Calculated properties

H_i in tetragonal AgZn2GaO4 (I-42m, no. 121) was studied in r²SCAN with HSE06 band edges, where its (0/+) donor level above the valence band equals 1.62 eV and its (0/+) donor level below the conduction band equals 0.03 eV. V_Si–Sn_Si in silicon-I was studied in DFT-HSE06, where its (0/+) donor level above the valence band equals 0.22 eV, its (0/+) donor level below the conduction band equals 0.92 eV, its (-/0) acceptor level above the valence band equals 0.68 eV, its (-/0) acceptor level below the conduction band equals 0.46 eV, its (2-/-) double acceptor level above the valence band equals 0.95 eV and its (2-/-) double acceptor level below the conduction band equals 0.20 eV. Within DFT-HSE06, V_Ga in monoclinic gallium(III) selenide (Wyckoff position 4a (0, 0.09, 0)) (remark: further charges may be stable) is found to have a (-/+) transition level above the valence band of 0.45 eV, a (-/+) transition level below the conduction band of 1.66 eV, a (2-/-) double acceptor level above the valence band of 1.75 eV, a (2-/-) double acceptor level below the conduction band of 0.36 eV, a (3-/2-) triple acceptor level above the valence band of 1.82 eV and a (3-/2-) triple acceptor level below the conduction band of 0.28 eV. V_O in orthorhombic CsNbB2O6 (Pmn21, no. 31) (Wyckoff position 2a (0, 0.94, 0.39)) was studied in DD-RSH-CAM (remark: further charges may be stable), where its (+/2+) double donor level above the valence band equals 5.05 eV and its (+/2+) double donor level below the conduction band equals 1.77 eV. Within r²SCAN with HSE06 band edges, H_i in tetragonal magnesium boron nitride (Mg3BN3) (P4/mmm, no. 123) (remark: further charges may be stable) is found to have a (-/+) transition level above the valence band of 0.99 eV and a (-/+) transition level below the conduction band of 0.27 eV. Within DFT-HSE06, Y_Cu in orthorhombic BaYCuSe3 (Cmcm, no. 63) (remark: further charges may be stable) is found to have a (+/2+) double donor level above the valence band of 1.63 eV, a (+/2+) double donor level below the conduction band of 0.15 eV, a (0/+) donor level above the valence band of 1.74 eV and a (0/+) donor level below the conduction band of 0.04 eV. N_S in monoclinic Cu2CdSnTe3S (Cm, no. 8) was studied in r²SCAN+rVV10 with HSE06 band edges, where its (-/0) acceptor level above the valence band equals 0.03 eV and its (-/0) acceptor level below the conduction band equals 0.69 eV. Within DFT-HSE06, F_O in monoclinic Sr2MgTeO6 (C2/m, no. 12) (on the 8j site with fractional coordinates 0.02, 0.26, 0.28) (remark: further charges may be stable) is found to have a (-/+) transition level above the valence band of 3.52 eV and a (-/+) transition level below the conduction band of 1.07 eV. Nd_Zn in trigonal ordered ZnTe0.5Se0.5 (P3m1, no. 156) (Wyckoff position 1a (0, 0, 0)) was studied in DFT-HSE06 (remark: 4f levels left out), where its (0/+) donor level above the valence band equals 1.48 eV and its (0/+) donor level below the conduction band equals 0.02 eV. Within DFT-HSE06, H_i in tetragonal MgHgSn2P4 (I-4, no. 82) (remark: further charges may be stable) is found to have a (-/+) transition level above the valence band of 1.32 eV and a (-/+) transition level below the conduction band of 0.03 eV. Within DFT-HSE06, F_i–C_N in α-gallium nitride (remark: C_N–F_i(+1) can rearrange into a lower defect; the host may rearrange around C_N–F_i(+1); C_N–F_i can rearrange into a lower defect) is found to have a (0/+) donor level above the valence band of 0.82 eV and a (0/+) donor level below the conduction band of 2.38 eV. Within r²SCAN+rVV10 with HSE06 band edges, Pr on Sn's site in SnGeS3 (P21/c) (remark: 4f levels left out) is found to have a (-/+) transition level above the valence band of 1.16 eV and a (-/+) transition level below the conduction band of 1.00 eV. Within DFT-HSE06, F_O in triclinic ordered Hf0.875Zr0.125O2 (P-1, no. 2) (Wyckoff position 2i (0.24, 0.95, 0.36)) (remark: further charges may be stable) is found to have a (0/+) donor level above the valence band of 5.12 eV and a (0/+) donor level below the conduction band of 0.46 eV. Within r²SCAN with HSE06 band edges, F vacancy in ZnTaO3F (P-1) (remark: further charges may be stable) is found to have a (-/+) transition level above the valence band of 4.59 eV and a (-/+) transition level below the conduction band of 1.38 eV. C on Si's site next to Mg on Si's site in α-quartz SiO2 (P3221) was studied in DFT-r2SCAN (remark: C_Si–Mg_Si(+2) can rearrange into a lower defect; the host may rearrange around C_Si–Mg_Si(+2); the host may rearrange around C_Si–Mg_Si(+1); C_Si–Mg_Si can rearrange into a lower defect), where its (+/2+) double donor level above the valence band equals -0.26 eV. F_O in monoclinic lutetium niobate (LuNbO4) (P2/c, no. 13) (Wyckoff site 4g, x = 0.25, y = 0.07, z = 0.59) was studied in DFT-HSE06 (remark: further charges may be stable), where its (0/+) donor level above the valence band equals 3.88 eV and its (0/+) donor level below the conduction band equals 1.09 eV. Al vacancy in MgAl2Se4 (R-3m) was studied in DFT-HSE06 (remark: further charges may be stable), where its (-/+) transition level above the valence band equals 0.69 eV, its (-/+) transition level below the conduction band equals 1.39 eV, its (3-/-) transition level above the valence band equals 1.24 eV and its (3-/-) transition level below the conduction band equals 0.84 eV. H_i in cubic silver hexafluoroantimonate (AgSbF6) (Ia-3, no. 206) was studied in DFT-HSE06, where its (-/+) transition level above the valence band equals 2.69 eV and its (-/+) transition level below the conduction band equals 1.04 eV. V on Ag's site in Rb2Ag4S3 (C2/m) (site 4i at 0.48 0 0.87) was studied in r²SCAN with HSE06 band edges (remark: further charges may be stable), where its (2+/3+) triple donor level above the valence band equals 0.01 eV and its (2+/3+) triple donor level below the conduction band equals 0.93 eV. Within r²SCAN with HSE06 band edges, F_S in orthorhombic AgTaS3 (Cmcm, no. 63) (Wyck. 4c, x/a = 0, y/b = 0.9, z/c = 0.25) is found to have a (0/+) donor level above the valence band of 0.36 eV and a (0/+) donor level below the conduction band of 0.03 eV. Within DFT-r2SCAN, Se_As–As_Ga in zinc-blende gallium arsenide (F-43m, no. 216) (remark: at or just beyond a band edge in HSE06) is found to have a (-/+) transition level above the valence band of 1.19 eV. Within r²SCAN with HSE06 band edges, N_O in monoclinic CaS3O10 (P21/c, no. 14) (Wyckoff position 4e at (0.18, 0.65, 0.35)) is found to have a (0/+) donor level above the valence band of 0.24 eV, a (0/+) donor level below the conduction band of 7.04 eV, a (-/0) acceptor level above the valence band of 2.30 eV and a (-/0) acceptor level below the conduction band of 4.98 eV. Within r²SCAN+rVV10 with HSE06 band edges, Cd_i in cubic ordered Hg0.25Cd0.75Te (P-43m, no. 215) is found to have a (+/2+) double donor level above the valence band of 1.09 eV, a (+/2+) double donor level below the conduction band of 0.03 eV and a (0/+) donor level below the conduction band of 0.01 eV. Within DFT-HSE06, F_Te in monoclinic InGa2Te3 (C2/m, no. 12) (Wyckoff position 4i (0.47, 0, 0.68)) is found to have a (-/+) transition level above the valence band of 0.71 eV and a (-/+) transition level below the conduction band of 0.91 eV.